Simulation summary

| Crystal | Space group | Theory | Transport spin polarization for the optimal current direction [%] | Largest altermagnetic band splitting [eV] | Average AM spin splitting [eV] |
|---|---|---|---|---|---|
| strontium copper tellurate | I4/m, no. 87 | r²SCAN | 0.0 | 0.00 | 0.000 |